Relaxed structures from a DFT study of these cases:
- a 2-atom Zn cluster on Al(111)
- a single Zn adatom on Al(111)
- a 3-atom Zn cluster on Al(111)
- a 4-atom Zn cluster on Al(111)
- a 5-atom Zn cluster on Al(111)
- a 6-atom Zn cluster on Al(111)

They can include metastable forms and reference structures, such as a clean host or a free molecule. Learned potentials proposed many of the starting structures, and made any amorphous part.

A slab (Al64Zn3), relaxed in r2SCAN+rVV10 with the first 32 atoms held:
67
Lattice="11.284 0 0 5.642 9.7722 0 0 0 25.4" pbc="T T F"
Al 1.41 0.814 2
Al 4.232 0.814 2
Al 7.052 0.814 2
Al 9.874 0.814 2
Al 2.821 3.257 2
Al 5.642 3.257 2
Al 8.463 3.257 2
Al 11.284 3.257 2
Al 4.232 5.7 2
Al 7.052 5.7 2
Al 9.874 5.7 2
Al 12.694 5.7 2
Al 5.642 8.143 2
Al 8.463 8.143 2
Al 11.284 8.143 2
Al 14.105 8.143 2
Al 2.821 1.629 4.303
Al 5.642 1.629 4.303
Al 8.463 1.629 4.303
Al 11.284 1.629 4.303
Al 4.232 4.072 4.303
Al 7.052 4.072 4.303
Al 9.874 4.072 4.303
Al 12.694 4.072 4.303
Al 5.642 6.515 4.303
Al 8.463 6.515 4.303
Al 11.284 6.515 4.303
Al 14.105 6.515 4.303
Al 7.052 8.958 4.303
Al 9.874 8.958 4.303
Al 12.694 8.958 4.303
Al 15.516 8.958 4.303
Al 8.465 0.048 6.585
Al 4.235 2.446 6.582
Al 7.055 2.437 6.599
Al 9.873 2.436 6.601
Al 12.69 2.446 6.583
Al 5.637 4.892 6.6
Al 8.463 4.887 6.585
Al 11.289 4.891 6.6
Al 14.105 4.895 6.606
Al 4.274 7.307 6.585
Al 7.047 7.332 6.6
Al 9.881 7.332 6.601
Al 12.654 7.306 6.584
Al 8.463 9.768 6.583
Al 11.291 9.769 6.606
Al 16.92 9.769 6.607
Al 14.105 8.144 8.664
Al 1.422 0.821 8.897
Al 4.222 0.821 8.894
Al 2.821 3.246 8.894
Al 5.639 3.26 8.929
Al 8.462 3.28 8.898
Al 11.284 3.255 8.934
Al 7.072 5.689 8.898
Al 9.853 5.689 8.902
Al 8.467 8.145 8.934
Al 7.025 0.857 8.971
Al 9.9 0.851 8.977
Al 4.25 5.663 8.976
Al 12.672 5.655 8.971
Al 5.696 8.148 8.971
Al 11.242 8.147 8.976
Zn 12.838 7.391 10.924
Zn 15.398 7.423 10.925
Zn 14.091 9.623 10.926

A slab (Al64Zn3), relaxed in r2SCAN+rVV10 with the first 32 atoms held:
67
Lattice="11.284 0 0 5.642 9.7722 0 0 0 25.4" pbc="T T F"
Al 1.41 0.814 2
Al 4.232 0.814 2
Al 7.052 0.814 2
Al 9.874 0.814 2
Al 2.821 3.257 2
Al 5.642 3.257 2
Al 8.463 3.257 2
Al 11.284 3.257 2
Al 4.232 5.7 2
Al 7.052 5.7 2
Al 9.874 5.7 2
Al 12.694 5.7 2
Al 5.642 8.143 2
Al 8.463 8.143 2
Al 11.284 8.143 2
Al 14.105 8.143 2
Al 2.821 1.629 4.303
Al 5.642 1.629 4.303
Al 8.463 1.629 4.303
Al 11.284 1.629 4.303
Al 4.232 4.072 4.303
Al 7.052 4.072 4.303
Al 9.874 4.072 4.303
Al 12.694 4.072 4.303
Al 5.642 6.515 4.303
Al 8.463 6.515 4.303
Al 11.284 6.515 4.303
Al 14.105 6.515 4.303
Al 7.052 8.958 4.303
Al 9.874 8.958 4.303
Al 12.694 8.958 4.303
Al 15.516 8.958 4.303
Al 5.62 4.899 6.524
Al 5.633 0.005 6.613
Al 1.42 2.434 6.587
Al 4.215 2.42 6.577
Al 7.057 2.429 6.578
Al 9.888 2.434 6.575
Al 8.478 4.889 6.577
Al 11.289 4.878 6.574
Al 14.095 4.886 6.574
Al 9.864 7.334 6.613
Al 12.687 7.334 6.572
Al 15.51 7.338 6.575
Al 7.064 7.355 6.577
Al 5.654 9.769 6.587
Al 8.472 9.767 6.629
Al 14.114 9.771 6.574
Al 5.564 3.327 8.754
Al 6.954 5.732 8.753
Al 1.434 0.801 8.915
Al 7.11 0.767 8.895
Al 9.909 0.803 8.886
Al 2.806 3.249 8.898
Al 8.502 3.234 8.905
Al 11.312 3.232 8.886
Al 4.179 5.731 8.87
Al 9.942 5.674 8.893
Al 12.702 5.697 8.89
Al 11.308 8.13 8.905
Al 14.112 8.138 8.89
Al 5.642 8.161 8.898
Al 4.249 0.799 9.042
Al 8.485 8.137 9.043
Zn 5.852 1.909 10.886
Zn 6.942 4.136 10.941
Zn 8.322 6.198 10.886

A slab (Al64Zn3), relaxed in r2SCAN+rVV10 with the first 32 atoms held:
67
Lattice="11.284 0 0 5.642 9.7722 0 0 0 25.4" pbc="T T F"
Al 1.41 0.814 2
Al 4.232 0.814 2
Al 7.052 0.814 2
Al 9.874 0.814 2
Al 2.821 3.257 2
Al 5.642 3.257 2
Al 8.463 3.257 2
Al 11.284 3.257 2
Al 4.232 5.7 2
Al 7.052 5.7 2
Al 9.874 5.7 2
Al 12.694 5.7 2
Al 5.642 8.143 2
Al 8.463 8.143 2
Al 11.284 8.143 2
Al 14.105 8.143 2
Al 2.821 1.629 4.303
Al 5.642 1.629 4.303
Al 8.463 1.629 4.303
Al 11.284 1.629 4.303
Al 4.232 4.072 4.303
Al 7.052 4.072 4.303
Al 9.874 4.072 4.303
Al 12.694 4.072 4.303
Al 5.642 6.515 4.303
Al 8.463 6.515 4.303
Al 11.284 6.515 4.303
Al 14.105 6.515 4.303
Al 7.052 8.958 4.303
Al 9.874 8.958 4.303
Al 12.694 8.958 4.303
Al 15.516 8.958 4.303
Al 9.898 2.416 6.544
Al 8.459 4.889 6.544
Al 11.32 4.877 6.546
Al 2.822 0.005 6.583
Al 8.445 0.003 6.6
Al 1.423 2.437 6.582
Al 4.229 2.442 6.585
Al 7.034 2.428 6.598
Al 2.83 4.886 6.582
Al 5.636 4.886 6.588
Al 7.049 7.337 6.586
Al 12.682 7.341 6.601
Al 15.508 7.333 6.575
Al 9.876 7.35 6.602
Al 5.645 9.765 6.581
Al 11.284 9.77 6.633
Al 8.55 3.228 8.747
Al 9.945 5.632 8.755
Al 1.399 0.821 8.899
Al 4.195 0.837 8.896
Al 9.886 0.798 8.892
Al 11.332 3.229 8.868
Al 2.817 3.265 8.901
Al 5.576 3.282 8.905
Al 4.214 5.72 8.891
Al 7.013 5.735 8.908
Al 12.719 5.693 8.892
Al 5.612 8.155 8.89
Al 8.404 8.204 8.9
Al 14.085 8.152 8.903
Al 7.036 0.811 9.041
Al 11.266 8.148 9.05
Zn 7.203 2.713 10.887
Zn 8.588 4.793 10.933
Zn 9.646 7.055 10.884

A slab (Al64Zn3), relaxed in r2SCAN+rVV10 with the first 32 atoms held:
67
Lattice="11.284 0 0 5.642 9.7722 0 0 0 25.4" pbc="T T F"
Al 1.41 0.814 2
Al 4.232 0.814 2
Al 7.052 0.814 2
Al 9.874 0.814 2
Al 2.821 3.257 2
Al 5.642 3.257 2
Al 8.463 3.257 2
Al 11.284 3.257 2
Al 4.232 5.7 2
Al 7.052 5.7 2
Al 9.874 5.7 2
Al 12.694 5.7 2
Al 5.642 8.143 2
Al 8.463 8.143 2
Al 11.284 8.143 2
Al 14.105 8.143 2
Al 2.821 1.629 4.303
Al 5.642 1.629 4.303
Al 8.463 1.629 4.303
Al 11.284 1.629 4.303
Al 4.232 4.072 4.303
Al 7.052 4.072 4.303
Al 9.874 4.072 4.303
Al 12.694 4.072 4.303
Al 5.642 6.515 4.303
Al 8.463 6.515 4.303
Al 11.284 6.515 4.303
Al 14.105 6.515 4.303
Al 7.052 8.958 4.303
Al 9.874 8.958 4.303
Al 12.694 8.958 4.303
Al 15.516 8.958 4.303
Al 11.279 0.002 6.545
Al 7.078 7.304 6.548
Al 8.5 9.768 6.545
Al 5.652 0.004 6.581
Al 8.456 0.002 6.583
Al 7.047 2.45 6.578
Al 4.222 2.46 6.598
Al 9.872 2.454 6.586
Al 12.702 2.467 6.596
Al 5.627 4.891 6.599
Al 8.471 4.88 6.582
Al 11.284 4.892 6.585
Al 14.106 4.891 6.631
Al 9.885 7.324 6.582
Al 12.689 7.328 6.581
Al 15.499 7.318 6.602
Al 1.488 0.756 8.748
Al 5.742 8.114 8.759
Al 4.254 0.819 8.893
Al 7.029 0.845 8.895
Al 9.834 0.825 8.902
Al 5.619 3.281 8.908
Al 8.439 3.261 8.893
Al 11.227 3.303 8.899
Al 7.074 5.683 8.892
Al 9.865 5.703 8.903
Al 12.654 5.726 8.898
Al 8.514 8.121 8.868
Al 11.269 8.156 8.899
Al 14.013 8.172 8.895
Al 2.817 3.284 9.029
Al 4.218 5.731 9.045
Zn 12.538 2.196 10.881
Zn 15.622 7.707 10.881
Zn 5.791 9.731 10.929

A slab (Al64Zn3), relaxed in RPBE with the first 32 atoms held:
67
Lattice="11.4993 0 0 5.7497 9.9587 0 0 0 25.8846" pbc="T T F"
Al 1.437 0.83 2.038
Al 4.313 0.83 2.038
Al 7.187 0.83 2.038
Al 10.062 0.83 2.038
Al 2.875 3.319 2.038
Al 5.75 3.319 2.038
Al 8.624 3.319 2.038
Al 11.499 3.319 2.038
Al 4.313 5.809 2.038
Al 7.187 5.809 2.038
Al 10.062 5.809 2.038
Al 12.936 5.809 2.038
Al 5.75 8.298 2.038
Al 8.625 8.298 2.038
Al 11.499 8.298 2.038
Al 14.374 8.298 2.038
Al 2.875 1.66 4.385
Al 5.75 1.66 4.385
Al 8.625 1.66 4.385
Al 11.499 1.66 4.385
Al 4.313 4.15 4.385
Al 7.187 4.15 4.385
Al 10.062 4.15 4.385
Al 12.936 4.15 4.385
Al 5.75 6.639 4.385
Al 8.625 6.639 4.385
Al 11.499 6.639 4.385
Al 14.374 6.639 4.385
Al 7.187 9.129 4.385
Al 10.062 9.129 4.385
Al 12.936 9.129 4.385
Al 15.812 9.129 4.385
Al 2.874 0 6.684
Al 4.328 2.503 6.71
Al 7.169 2.5 6.738
Al 10.079 2.5 6.738
Al 12.921 2.502 6.711
Al 2.874 4.979 6.686
Al 5.746 4.959 6.71
Al 8.624 4.984 6.664
Al 11.502 4.959 6.711
Al 7.186 7.469 6.685
Al 10.062 7.469 6.685
Al 12.956 7.476 6.71
Al 15.792 7.476 6.71
Al 14.374 9.938 6.738
Al 5.753 9.956 6.664
Al 11.495 9.956 6.664
Al 1.459 0.82 9.028
Al 4.289 0.821 9.027
Al 7.11 0.785 9.004
Al 10.138 0.785 9.004
Al 8.624 3.408 9.003
Al 7.184 5.833 9.027
Al 10.064 5.833 9.028
Al 5.768 8.284 9.027
Al 8.624 8.299 9.028
Al 11.48 8.284 9.027
Al 2.874 3.326 9.05
Al 4.306 5.806 9.05
Al 12.942 5.806 9.05
Al 5.715 3.339 9.197
Al 11.533 3.339 9.197
Al 14.374 8.259 9.197
Zn 8.625 0.101 11.212
Zn 7.276 2.438 11.211
Zn 9.974 2.439 11.211

A slab (Al64Zn3), relaxed in PBEsol with the first 32 atoms held:
67
Lattice="11.3542 0 0 5.6771 9.833 0 0 0 25.558" pbc="T T F"
Al 1.419 0.819 2.012
Al 4.258 0.819 2.012
Al 7.096 0.819 2.012
Al 9.935 0.819 2.012
Al 2.838 3.277 2.012
Al 5.677 3.277 2.012
Al 8.516 3.277 2.012
Al 11.354 3.277 2.012
Al 4.258 5.735 2.012
Al 7.096 5.735 2.012
Al 9.935 5.735 2.012
Al 12.773 5.735 2.012
Al 5.677 8.194 2.012
Al 8.516 8.194 2.012
Al 11.354 8.194 2.012
Al 14.193 8.194 2.012
Al 2.838 1.639 4.33
Al 5.677 1.639 4.33
Al 8.516 1.639 4.33
Al 11.354 1.639 4.33
Al 4.258 4.097 4.33
Al 7.096 4.097 4.33
Al 9.935 4.097 4.33
Al 12.773 4.097 4.33
Al 5.677 6.556 4.33
Al 8.516 6.556 4.33
Al 11.354 6.556 4.33
Al 14.193 6.556 4.33
Al 7.096 9.014 4.33
Al 9.935 9.014 4.33
Al 12.773 9.014 4.33
Al 15.613 9.014 4.33
Al 2.841 0.001 6.614
Al 4.272 2.467 6.635
Al 7.078 2.471 6.635
Al 9.956 2.471 6.633
Al 12.762 2.467 6.634
Al 2.84 4.918 6.616
Al 5.678 4.904 6.635
Al 8.517 4.931 6.583
Al 11.356 4.903 6.634
Al 7.101 7.378 6.614
Al 9.937 7.377 6.614
Al 12.789 7.383 6.635
Al 15.601 7.383 6.635
Al 5.691 9.827 6.583
Al 11.345 9.828 6.584
Al 14.194 9.812 6.635
Al 1.446 0.809 8.933
Al 4.236 0.809 8.936
Al 7.022 0.777 8.859
Al 10.014 0.777 8.858
Al 8.518 3.368 8.858
Al 7.097 5.765 8.934
Al 9.939 5.765 8.934
Al 5.702 8.181 8.934
Al 8.518 8.196 8.931
Al 11.335 8.181 8.935
Al 2.841 3.282 8.956
Al 4.257 5.736 8.956
Al 12.778 5.736 8.956
Al 5.653 3.296 9.069
Al 11.384 3.295 9.066
Al 14.196 8.165 9.068
Zn 8.521 0.148 10.982
Zn 7.228 2.388 10.982
Zn 9.814 2.388 10.982

A slab (Al64Zn4), relaxed in r2SCAN+rVV10 with the first 32 atoms held:
68
Lattice="11.284 0 0 5.642 9.7722 0 0 0 25.4" pbc="T T F"
Al 1.41 0.814 2
Al 4.232 0.814 2
Al 7.052 0.814 2
Al 9.874 0.814 2
Al 2.821 3.257 2
Al 5.642 3.257 2
Al 8.463 3.257 2
Al 11.284 3.257 2
Al 4.232 5.7 2
Al 7.052 5.7 2
Al 9.874 5.7 2
Al 12.694 5.7 2
Al 5.642 8.143 2
Al 8.463 8.143 2
Al 11.284 8.143 2
Al 14.105 8.143 2
Al 2.821 1.629 4.303
Al 5.642 1.629 4.303
Al 8.463 1.629 4.303
Al 11.284 1.629 4.303
Al 4.232 4.072 4.303
Al 7.052 4.072 4.303
Al 9.874 4.072 4.303
Al 12.694 4.072 4.303
Al 5.642 6.515 4.303
Al 8.463 6.515 4.303
Al 11.284 6.515 4.303
Al 14.105 6.515 4.303
Al 7.052 8.958 4.303
Al 9.874 8.958 4.303
Al 12.694 8.958 4.303
Al 15.516 8.958 4.303
Al 0.009 0.008 6.587
Al 2.824 0.011 6.607
Al 8.464 0.001 6.57
Al 4.26 2.411 6.562
Al 7.064 2.438 6.556
Al 9.885 2.447 6.587
Al 12.669 2.429 6.567
Al 5.658 4.896 6.605
Al 8.454 4.888 6.6
Al 11.295 4.884 6.608
Al 14.092 4.927 6.562
Al 7.049 7.321 6.6
Al 9.869 7.327 6.583
Al 12.686 7.32 6.597
Al 15.517 7.342 6.556
Al 11.272 9.77 6.597
Al 2.851 3.275 8.668
Al 5.714 3.183 8.83
Al 4.202 5.8 8.83
Al 7.075 0.788 8.875
Al 9.858 0.806 8.867
Al 8.489 3.24 8.901
Al 9.857 5.699 8.904
Al 8.453 8.13 8.904
Al 11.273 8.138 8.918
Al 5.64 8.175 8.901
Al 14.092 8.177 8.876
Al 1.391 0.791 8.956
Al 4.244 0.766 9.001
Al 11.255 3.252 8.957
Al 7.056 5.702 9.029
Al 12.658 5.736 9.001
Zn 4.2 2.542 10.947
Zn 1.628 2.565 10.888
Zn 2.889 4.808 10.947
Zn 5.462 4.783 10.896

A slab (Al64Zn4), relaxed in r2SCAN+rVV10 with the first 32 atoms held:
68
Lattice="11.284 0 0 5.642 9.7722 0 0 0 25.4" pbc="T T F"
Al 1.41 0.814 2
Al 4.232 0.814 2
Al 7.052 0.814 2
Al 9.874 0.814 2
Al 2.821 3.257 2
Al 5.642 3.257 2
Al 8.463 3.257 2
Al 11.284 3.257 2
Al 4.232 5.7 2
Al 7.052 5.7 2
Al 9.874 5.7 2
Al 12.694 5.7 2
Al 5.642 8.143 2
Al 8.463 8.143 2
Al 11.284 8.143 2
Al 14.105 8.143 2
Al 2.821 1.629 4.303
Al 5.642 1.629 4.303
Al 8.463 1.629 4.303
Al 11.284 1.629 4.303
Al 4.232 4.072 4.303
Al 7.052 4.072 4.303
Al 9.874 4.072 4.303
Al 12.694 4.072 4.303
Al 5.642 6.515 4.303
Al 8.463 6.515 4.303
Al 11.284 6.515 4.303
Al 14.105 6.515 4.303
Al 7.052 8.958 4.303
Al 9.874 8.958 4.303
Al 12.694 8.958 4.303
Al 15.516 8.958 4.303
Al 9.911 7.309 6.543
Al 2.831 0.045 6.574
Al 5.635 0.023 6.581
Al 1.414 2.444 6.587
Al 4.229 2.442 6.599
Al 7.046 2.448 6.573
Al 9.879 2.444 6.56
Al 5.644 4.891 6.598
Al 8.441 4.884 6.579
Al 11.303 4.888 6.598
Al 14.095 4.892 6.602
Al 4.235 7.329 6.587
Al 7.02 7.302 6.573
Al 12.703 7.314 6.599
Al 5.659 9.765 6.607
Al 14.108 9.77 6.562
Al 8.504 8.121 8.66
Al 9.842 5.591 8.836
Al 11.362 8.228 8.838
Al 7.063 0.85 8.877
Al 9.863 0.824 8.861
Al 8.439 3.234 8.875
Al 11.28 3.236 8.904
Al 2.808 3.279 8.903
Al 5.63 3.268 8.915
Al 4.21 5.705 8.903
Al 14.122 8.161 8.906
Al 1.394 0.85 8.964
Al 4.228 0.87 8.997
Al 7.006 5.681 8.997
Al 12.703 5.699 9.037
Al 5.604 8.144 8.964
Zn 8.528 6.602 10.934
Zn 11.092 6.629 10.884
Zn 7.274 8.83 10.878
Zn 9.828 8.866 10.935

A slab (Al64Zn4), relaxed in r2SCAN+rVV10 with the first 32 atoms held:
68
Lattice="11.284 0 0 5.642 9.7722 0 0 0 25.4" pbc="T T F"
Al 1.41 0.814 2
Al 4.232 0.814 2
Al 7.052 0.814 2
Al 9.874 0.814 2
Al 2.821 3.257 2
Al 5.642 3.257 2
Al 8.463 3.257 2
Al 11.284 3.257 2
Al 4.232 5.7 2
Al 7.052 5.7 2
Al 9.874 5.7 2
Al 12.694 5.7 2
Al 5.642 8.143 2
Al 8.463 8.143 2
Al 11.284 8.143 2
Al 14.105 8.143 2
Al 2.821 1.629 4.303
Al 5.642 1.629 4.303
Al 8.463 1.629 4.303
Al 11.284 1.629 4.303
Al 4.232 4.072 4.303
Al 7.052 4.072 4.303
Al 9.874 4.072 4.303
Al 12.694 4.072 4.303
Al 5.642 6.515 4.303
Al 8.463 6.515 4.303
Al 11.284 6.515 4.303
Al 14.105 6.515 4.303
Al 7.052 8.958 4.303
Al 9.874 8.958 4.303
Al 12.694 8.958 4.303
Al 15.516 8.958 4.303
Al 12.658 7.351 6.53
Al 2.818 0.006 6.566
Al 8.472 0.023 6.566
Al 11.278 0.008 6.6
Al 4.231 2.449 6.585
Al 7.052 2.446 6.579
Al 9.888 2.442 6.613
Al 12.695 2.459 6.615
Al 2.854 4.858 6.579
Al 5.639 4.892 6.587
Al 8.472 4.889 6.585
Al 11.249 4.868 6.581
Al 4.248 7.328 6.578
Al 7.062 7.327 6.566
Al 9.875 7.328 6.618
Al 11.278 9.768 6.588
Al 12.7 5.718 8.664
Al 14.008 8.178 8.736
Al 1.43 0.815 8.883
Al 4.234 0.814 8.901
Al 7.048 0.841 8.884
Al 8.468 3.245 8.886
Al 5.657 3.263 8.887
Al 7.056 5.689 8.894
Al 5.711 8.135 8.876
Al 8.462 8.154 8.887
Al 9.894 0.82 9.029
Al 2.877 3.22 8.959
Al 11.295 3.258 9.035
Al 4.249 5.706 8.977
Al 9.814 5.686 8.969
Al 11.234 8.178 8.977
Zn 12.9 4.325 10.915
Zn 11.369 6.37 10.912
Zn 15.381 8.652 10.869
Zn 13.902 6.666 10.963

A slab (Al64Zn4), relaxed in r2SCAN+rVV10 with the first 32 atoms held:
68
Lattice="11.284 0 0 5.642 9.7722 0 0 0 25.4" pbc="T T F"
Al 1.41 0.814 2
Al 4.232 0.814 2
Al 7.052 0.814 2
Al 9.874 0.814 2
Al 2.821 3.257 2
Al 5.642 3.257 2
Al 8.463 3.257 2
Al 11.284 3.257 2
Al 4.232 5.7 2
Al 7.052 5.7 2
Al 9.874 5.7 2
Al 12.694 5.7 2
Al 5.642 8.143 2
Al 8.463 8.143 2
Al 11.284 8.143 2
Al 14.105 8.143 2
Al 2.821 1.629 4.303
Al 5.642 1.629 4.303
Al 8.463 1.629 4.303
Al 11.284 1.629 4.303
Al 4.232 4.072 4.303
Al 7.052 4.072 4.303
Al 9.874 4.072 4.303
Al 12.694 4.072 4.303
Al 5.642 6.515 4.303
Al 8.463 6.515 4.303
Al 11.284 6.515 4.303
Al 14.105 6.515 4.303
Al 7.052 8.958 4.303
Al 9.874 8.958 4.303
Al 12.694 8.958 4.303
Al 15.516 8.958 4.303
Al 1.433 2.432 6.551
Al 4.232 2.445 6.576
Al 7.032 2.447 6.554
Al 9.866 2.445 6.552
Al 5.655 4.9 6.606
Al 8.444 4.897 6.614
Al 11.302 4.901 6.6
Al 14.095 4.892 6.599
Al 4.241 7.328 6.6
Al 7.044 7.317 6.624
Al 9.873 7.333 6.556
Al 12.693 7.308 6.602
Al 5.645 9.759 6.603
Al 8.465 9.765 6.575
Al 11.276 9.768 6.575
Al 14.086 9.758 6.555
Al 9.771 0.804 8.787
Al 8.385 3.197 8.834
Al 11.35 3.21 8.789
Al 9.892 5.776 8.833
Al 1.482 0.814 8.886
Al 4.237 0.815 8.874
Al 7 0.798 8.861
Al 5.618 3.248 8.89
Al 2.855 3.256 8.883
Al 4.242 5.705 8.914
Al 14.092 8.132 8.907
Al 8.489 8.153 8.878
Al 11.292 8.161 8.882
Al 12.728 5.708 9.034
Al 5.651 8.141 9.023
Al 7.045 5.702 9.067
Zn 11.138 0.258 10.893
Zn 8.653 4.708 10.93
Zn 11.194 4.747 10.918
Zn 9.937 2.461 10.956

A slab (Al64Zn4), relaxed in r2SCAN+rVV10 with the first 32 atoms held:
68
Lattice="11.284 0 0 5.642 9.7722 0 0 0 25.4" pbc="T T F"
Al 1.41 0.814 2
Al 4.232 0.814 2
Al 7.052 0.814 2
Al 9.874 0.814 2
Al 2.821 3.257 2
Al 5.642 3.257 2
Al 8.463 3.257 2
Al 11.284 3.257 2
Al 4.232 5.7 2
Al 7.052 5.7 2
Al 9.874 5.7 2
Al 12.694 5.7 2
Al 5.642 8.143 2
Al 8.463 8.143 2
Al 11.284 8.143 2
Al 14.105 8.143 2
Al 2.821 1.629 4.303
Al 5.642 1.629 4.303
Al 8.463 1.629 4.303
Al 11.284 1.629 4.303
Al 4.232 4.072 4.303
Al 7.052 4.072 4.303
Al 9.874 4.072 4.303
Al 12.694 4.072 4.303
Al 5.642 6.515 4.303
Al 8.463 6.515 4.303
Al 11.284 6.515 4.303
Al 14.105 6.515 4.303
Al 7.052 8.958 4.303
Al 9.874 8.958 4.303
Al 12.694 8.958 4.303
Al 15.516 8.958 4.303
Al 2.832 0.011 6.544
Al 1.424 2.448 6.545
Al 4.235 2.445 6.569
Al 7.048 2.437 6.563
Al 9.865 2.445 6.579
Al 5.634 4.884 6.563
Al 8.475 4.892 6.616
Al 11.27 4.903 6.591
Al 14.1 4.888 6.576
Al 7.05 7.321 6.579
Al 9.881 7.309 6.591
Al 12.687 7.325 6.586
Al 15.505 7.324 6.567
Al 11.283 9.767 6.576
Al 14.096 9.765 6.567
Al 16.92 9.769 6.586
Al 1.472 0.851 8.815
Al 11.365 3.263 8.811
Al 8.508 8.214 8.81
Al 4.259 0.831 8.874
Al 7.024 0.785 8.883
Al 9.822 0.788 8.891
Al 5.618 3.242 8.884
Al 8.383 3.219 8.876
Al 2.849 3.273 8.874
Al 6.981 5.646 8.873
Al 4.192 5.688 8.884
Al 12.68 5.707 8.898
Al 5.596 8.106 8.89
Al 11.282 8.129 8.897
Al 14.08 8.127 8.888
Al 9.843 5.687 9.094
Zn 9.945 3.672 10.94
Zn 8.13 6.787 10.94
Zn 11.391 1.559 10.957
Zn 7.03 9.096 10.962

A slab (Al64Zn4), relaxed in RPBE with the first 32 atoms held:
68
Lattice="11.4993 0 0 5.7497 9.9587 0 0 0 25.8846" pbc="T T F"
Al 1.437 0.83 2.038
Al 4.313 0.83 2.038
Al 7.187 0.83 2.038
Al 10.062 0.83 2.038
Al 2.875 3.319 2.038
Al 5.75 3.319 2.038
Al 8.624 3.319 2.038
Al 11.499 3.319 2.038
Al 4.313 5.809 2.038
Al 7.187 5.809 2.038
Al 10.062 5.809 2.038
Al 12.936 5.809 2.038
Al 5.75 8.298 2.038
Al 8.625 8.298 2.038
Al 11.499 8.298 2.038
Al 14.374 8.298 2.038
Al 2.875 1.66 4.385
Al 5.75 1.66 4.385
Al 8.625 1.66 4.385
Al 11.499 1.66 4.385
Al 4.313 4.15 4.385
Al 7.187 4.15 4.385
Al 10.062 4.15 4.385
Al 12.936 4.15 4.385
Al 5.75 6.639 4.385
Al 8.625 6.639 4.385
Al 11.499 6.639 4.385
Al 14.374 6.639 4.385
Al 7.187 9.129 4.385
Al 10.062 9.129 4.385
Al 12.936 9.129 4.385
Al 15.812 9.129 4.385
Al 2.882 0.044 6.696
Al 5.74 0.021 6.695
Al 1.44 2.486 6.694
Al 4.309 2.482 6.706
Al 7.181 2.493 6.671
Al 10.068 2.485 6.667
Al 5.755 4.986 6.706
Al 8.602 4.978 6.695
Al 11.515 4.986 6.716
Al 14.361 4.987 6.712
Al 7.152 7.441 6.697
Al 10.096 7.449 6.67
Al 4.317 7.469 6.694
Al 12.939 7.452 6.716
Al 5.77 9.947 6.725
Al 14.381 9.955 6.666
Al 8.657 8.28 8.839
Al 10.052 0.835 9.009
Al 7.197 0.864 9.007
Al 2.861 3.343 9.042
Al 5.735 3.328 9.044
Al 8.6 3.294 9.007
Al 11.495 3.299 9.041
Al 10.027 5.7 9.008
Al 4.284 5.809 9.041
Al 14.389 8.312 9.041
Al 11.575 8.383 9.008
Al 1.42 0.87 9.13
Al 5.705 8.294 9.131
Al 4.308 0.893 9.162
Al 7.13 5.782 9.163
Al 12.948 5.802 9.214
Zn 11.337 6.733 11.148
Zn 8.658 6.698 11.197
Zn 7.358 9.028 11.15
Zn 10.027 9.073 11.196

A slab (Al64Zn4), relaxed in PBEsol with the first 32 atoms held:
68
Lattice="11.3542 0 0 5.6771 9.833 0 0 0 25.558" pbc="T T F"
Al 1.419 0.819 2.012
Al 4.258 0.819 2.012
Al 7.096 0.819 2.012
Al 9.935 0.819 2.012
Al 2.838 3.277 2.012
Al 5.677 3.277 2.012
Al 8.516 3.277 2.012
Al 11.354 3.277 2.012
Al 4.258 5.735 2.012
Al 7.096 5.735 2.012
Al 9.935 5.735 2.012
Al 12.773 5.735 2.012
Al 5.677 8.194 2.012
Al 8.516 8.194 2.012
Al 11.354 8.194 2.012
Al 14.193 8.194 2.012
Al 2.838 1.639 4.33
Al 5.677 1.639 4.33
Al 8.516 1.639 4.33
Al 11.354 1.639 4.33
Al 4.258 4.097 4.33
Al 7.096 4.097 4.33
Al 9.935 4.097 4.33
Al 12.773 4.097 4.33
Al 5.677 6.556 4.33
Al 8.516 6.556 4.33
Al 11.354 6.556 4.33
Al 14.193 6.556 4.33
Al 7.096 9.014 4.33
Al 9.935 9.014 4.33
Al 12.773 9.014 4.33
Al 15.613 9.014 4.33
Al 2.849 0.045 6.602
Al 5.67 0.023 6.61
Al 1.423 2.459 6.615
Al 4.256 2.458 6.627
Al 7.09 2.463 6.601
Al 9.94 2.459 6.588
Al 5.679 4.921 6.627
Al 8.493 4.914 6.608
Al 11.374 4.918 6.626
Al 14.183 4.923 6.63
Al 7.064 7.347 6.601
Al 4.261 7.375 6.615
Al 9.973 7.355 6.571
Al 12.782 7.359 6.627
Al 5.694 9.826 6.636
Al 14.196 9.831 6.59
Al 8.557 8.172 8.697
Al 9.924 0.829 8.899
Al 7.107 0.855 8.915
Al 2.825 3.299 8.941
Al 8.491 3.254 8.912
Al 11.35 3.256 8.941
Al 9.903 5.626 8.874
Al 4.236 5.741 8.941
Al 14.21 8.212 8.944
Al 11.432 8.279 8.875
Al 1.403 0.855 9.002
Al 4.255 0.876 9.035
Al 5.665 3.288 8.953
Al 7.05 5.716 9.035
Al 5.639 8.195 9.002
Al 12.782 5.734 9.076
Zn 11.161 6.67 10.934
Zn 7.319 8.885 10.928
Zn 8.581 6.643 10.984
Zn 9.889 8.921 10.985
